Calculated properties

Crystal; Space group; System; Method; Remark; Result
an adlayer of CO on Al/Co-terminated CoAl(110); -; 0.91 nm² cell; r2SCAN+rVV10//rev-vdW-DF2; "not checked against measurements; the slab's lower magnetic state isn't used"; "average chemisorption or physisorption energy per adsorbate at 1.1 per nm², negative if bound -2.53 eV; average chemisorption or physisorption energy per adsorbate at 6.6 per nm², negative if bound -2.46 eV; average chemisorption or physisorption energy per adsorbate at 8.8 per nm², negative if bound -2.34 eV; average chemisorption or physisorption energy per adsorbate at 9.9 per nm², negative if bound -2.12 eV; average chemisorption or physisorption energy per adsorbate at 11.0 per nm², negative if bound -1.94 eV; average chemisorption or physisorption energy per adsorbate at 13.2 per nm², negative if bound -1.65 eV"
a free-standing (011) film of 8 cation layers cut from polar orthorhombic (Pca21) Hf0.5Zr0.5O2; -; polar axis c, Hf and Zr in alternate planes, with 1 × (NH2⁻ added on the positive face and H⁺ added on the negative face) per 37 Å² cell; r2SCAN+rVV10; not checked against measurements; "cation layer 7 effective coordination number (layers numbered from the +P face) 6.8; cation layer 8 effective coordination number (layers numbered from the +P face) 5.3"
Nb; Im-3m; Pt migration by the vacancy mechanism, path: the lowest for long-range travel, on Nb's site, paired with a vacancy of Nb; r2SCAN meta-GGA; an unconfirmed saddle; activation energy for migration 1.57 eV
intermediate in the aqueous cleavage of the Hf-N bond of Hf(OH)3-NH2 (a cluster model of the oxidised surface of a nitride of Hf) by HCl; -; "3 further explicit waters, etchant at 1 mol/L, its parts already together, a path on which the metal first binds the new group; at this point: with the bond whole and a new group other than water on the metal"; B3LYP-D4/C-PCM; -; "r(Hf–N_leaving) 2.384 Å; Hf-Cl bond length (entering group) 2.567 Å; bond angle between the newly attached and departing groups 82 deg"
reaction TiBr* → Ti* + Br* on Si-terminated C54-TiSi2(111) precovered with 8.8 Si per nm²; -; periodic surface cell of 1.36 square nanometres; harmonic transition-state theory on RPBE//rev-vdW-DF2; -; "log₁₀ of the forward rate constant k_f (s⁻¹) at 200 °C 1.4; log₁₀ of the forward rate constant k_f (s⁻¹) at 300 °C 3.2; log₁₀ of the forward rate constant k_f (s⁻¹) at 400 °C 4.5; log₁₀(k_−1/s⁻¹), reverse step, per site with θ = 1 for each reacting adsorbate, T = 300 °C 10.6"
amorphous In-Ga oxide (In:Ga = 1:2); -; "H atom (of a hydroxyl; nearest O at 0.978 and 1.74 Å; its O has Ga at 1.92 Å (which has 5 O), In at 2.27 Å (6 O)) at interstitial H (charge -1; as a hydroxyl; nearest metals Ga at 2.3 Å, Ga at 2.6 Å, Ga at 2.7 Å, In at 2.8 Å and Ga at 3.1 Å)"; HSE06 on r2SCAN geometries; "such values missed their lab check, which had only other elements; a learned potential made the glass; metals trap two of the electrons, and in HSE06 such forms are almost never as stable as charge +1; includes a lasting rearrangement of the glass"; "nuclear quadrupole coupling constant C_Q of ²H 0.248 MHz; quadrupolar asymmetry parameter η_Q 0.10"
aqueous [FeCl2(OH)(H2O)]⁻; -; distorted tetrahedral, quintet; ωB97M-V/SMD//B3LYP-D4 with no outer waters; -; "highest occupied molecular orbital (HOMO) energy -8.073 eV; E(LUMO) (may correspond to a diffuse state) 0.672 eV; implicit-solvent free energy of solvation -280.6 kJ/mol; molecular dipole moment referenced to the center of mass 8.83 D"
electron-impact cracking of GeF2(OH)2 gas to GeF2(OH)⁺ + OH + 2e⁻; -; -; PBE0-D3(BJ)//ωB97X-D3(BJ); not checked against measurements; thermodynamic threshold (T = 0 K) 13.52 eV
In-Ga-Zn oxide (amorphous, 1:4:1 metal atomic ratio); -; "O atom (bonded to 3 Ga; 2.95 Å from the defect) at interstitial H (charge -1; as H on metal; nearest metals Ga at 1.6 Å, Ga at 2.5 Å, In at 2.7 Å, Ga at 2.9 Å and Ga at 3.4 Å)"; HSE06 on r2SCAN geometries; "such values missed their lab check; a learned potential made the glass; usually not the lowest form at this charge"; ¹⁷O quadrupolar coupling constant C_Q 5.88 MHz
the gas-phase dissociative electron attachment e⁻ + WMe → W⁻ + CH3; -; -; B2GP-PLYP-D3(BJ)//ωB97X-D3(BJ); not checked against measurements; thermodynamic threshold (T = 0 K) 1.74 eV
a free-standing (110) film of 4 cation layers cut from polar orthorhombic (Pmn21) HfO2; -; indexed on a 3.4 × 5.1 × 3.8 Å cell, bare; r2SCAN+rVV10; not checked against measurements; "longitudinal surface stress along the 7.23 Å edge of the surface cell (negative if compressive) 5.13 N/m; surface stress ⊥ 7.23 Å cell edge (+ tensile, − compressive) 4.42 N/m; surface shear stress magnitude along the 7.23 Å cell vector 0.69 N/m"
rutile GeO2; P42/mnm; vacancy on Ge's site, charge -4, no free-carrier scattering, 1e20 defects/cm³, averaged over directions; r2SCAN + T-matrix and Boltzmann transport; "this method missed its lab check on dopants that give free carriers; the defect's scattering is probably a little low; the change in the bonds probably reaches beyond the atoms calculated; a lower structure may have been missed; this charge state may not be the stable one"; "lattice thermal conductivity κ_L at 200 K 51.2 W m-1 K-1; lattice thermal conductivity κ_L at 400 K 26.7 W m-1 K-1; lattice thermal conductivity κ_L at 600 K 18.4 W m-1 K-1"
anatase TiO2 co-doped with 4 Al and 4 Sb on Ti sites per 8 formula units; -; lowest-energy arrangement identified, zero stress, space group P2/c, ideal anatase cell setting with a ≤ b; DFT (PBEsol); not checked against measurements; "a 3.813 Å; lattice parameter b 3.813 Å; c-axis lattice constant 9.518 Å; V_cell/Z 34.60 Å³; max. cell-angle deviation from 90° 0.2 deg"
electron-induced heterolytic cleavage TaCl2Br → TaClBr⁺ + Cl⁻ in the gas phase; -; -; B2GP-PLYP-D3(BJ)//ωB97X-D3(BJ); "not checked against measurements; a ground state's spin is unsure"; thermodynamic threshold (T = 0 K) 8.85 eV
otherwise hydrogen-terminated 4H-SiC(0001) surface with steps one bilayer high; -; "reaction C2H2(g) → C2H2* (addition to dangling bonds; one C atom bonds to each site) at two neighbouring atoms of a step's edge (bare C and bare C), 2.62 nm² simulation cell"; transition-state theory on rev-vdW-DF2//r2SCAN+rVV10; "r2SCAN+rVV10 missed its lab check on barriers; a spin crossing wasn't calculated"; "log10 of the reaction rate per free site in s⁻¹ from the gas at 1 Torr and 1100 °C 3.0; log10 of the reaction rate per free site in s⁻¹ from the gas at 1 Torr and 1350 °C 3.1; log10 of the reaction rate per free site in s⁻¹ from the gas at 1 Torr and 1600 °C 3.2"
bare Ru(0001); -; "C atom (in CH3In; bonded to 3 H and In) of reacted InMe3 (split into CH3In (on Ru) and 2 × CH3 (on Ru)), coverage 0.99 per nm²"; r2SCAN+rVV10; other products may be lower; "bond length d(C-H) 1.09 Å; bond length d(C-In) 2.15 Å; Δz above the uppermost heavy atom of the adsorbate-free surface 4.4 Å"
layered hexagonal (held flat) GaN with Gd on 8.33% of the cation sites; -; clamped to the wurtzite phase's (0001) plane at 0% biaxial strain, one quasi-random Ga44Gd4N48 cell; r2SCAN meta-GGA; not checked against measurements; "lattice constant a 3.242 Å; c-axis lattice parameter 5.242 Å"
BN* → B* + N* step on Si-terminated RhSi(011), a MnP-type structure indexed with b < a < c; -; -; optB88-vdW//rev-vdW-DF2; not checked against measurements; reaction energy relative to isolated adsorbed species, without coadsorbate interactions 2.13 eV
N on O's site in amorphous InGaZnO4 of low density (4.75 g/cm³); -; mean over sites; HSE06 (relaxed in HSE06); "a learned potential made the glass; not checked against measurements, and a related check on crystals missed"; "(0/1+) donor level below the conduction band 1.24 eV; (1−/0) acceptor level below the conduction band 0.77 eV; (1−/1+) transition level above the valence band 1.66 eV; (0/1+) donor level above the valence band 1.42 eV; (1−/0) acceptor level above the valence band 1.89 eV"
unsupported 6-cation-layer (100) slab cleaved from ferroelectric o-HfO2 (Pca21); -; polar axis [001], bare (1×2) slab, 2 Al on Hf sites and 1 oxygen vacancy per 51 Å², dopants in the topmost cation layer; LDA on r2SCAN+rVV10 geometries; "the same calculation in r2SCAN+rVV10 missed its lab check; the doped film is only metastable; the doped film is only metastable with the dopants in the middle"; Al segregation energy with respect to the middle of the slab (negative values favor segregation) -1.337 eV per Al
gas-phase reaction B(NEt2)3 + H2S → B(NEt2)2(SH) + HNEt2; -; -; PBE0-D3(BJ); "not checked against measurements; the barrier from the reactants' complex may be much higher"; "Δ‡H (one step, 298 K, from separated reactants) 65.3 kJ/mol; entropy change from separated reactants to the transition state of one step (298 K, 1 bar) -161 J/(mol K)"
gas-phase dissociative ionization e⁻ + Ti(C5Me5) → Ti + C5Me5⁺ + 2 e⁻; -; -; ωB97M-V//ωB97X-D3(BJ); "not checked against measurements; a ground state's spin is unsure"; thermodynamic threshold (T = 0 K) 9.98 eV
gas-phase reaction Ru(dmpd)2 → Ru(dmpd) + dmpd; -; dmpd: 2,4-dimethylpentadienyl; ωB97M-V//PBE0-D3(BJ); "not checked against measurements; unsure, as CCSD(T) disagrees"; "DH_298 (bond dissociation enthalpy) 465.4 kJ/mol; reaction Gibbs free energy at 298 K and 1 bar 391 kJ/mol; reaction Gibbs free energy at 500 K and 1 bar 341 kJ/mol; reaction Gibbs free energy at 700 K and 1 bar 291 kJ/mol"
Mo3Al; Pm-3n; F interstitial defect (F(i)), lowest-energy site, F referenced to gas-phase F2; RPBE on rescaled r2SCAN geometries; not checked against measurements; "solution energy E_sol excluding zero-point energy 1.60 eV; solution energy including r2SCAN zero-point energy 1.66 eV"